Formula, Case, Method, Remark, Adsorption energy E_ads of the reactant (negative = exothermic) [eV], Reaction energy with reactants and products at infinite separation [eV], ΔE from infinitely separated reactants to infinitely separated products for the best of the sites tested [eV]
OH-terminated α-cristobalite SiO2(101) with 4.9 OH nm⁻² as single silanols, "reaction O-SiH2(NHtBu)* + iPrOH → O-SiH2(OiPr)* + tBuNH2 (co-reactant's ligand exchange; following O-H* + SiH2(NHtBu)2 → O-SiH2(NHtBu)* + tBuNH2; the grafted Si is bonded to one O of the surface), in-plane supercell area of 1.63 nm²", HSE06-D3(BJ)//r²SCAN+rVV10, not checked against measurements, -0.89, -0.11, -0.28